Task: estimate the GGA-PBEsol result for MgSnTe2 (P3m1) (remark: without LO-TO splitting).
Answer: highest zone-center phonon frequency 245 cm-1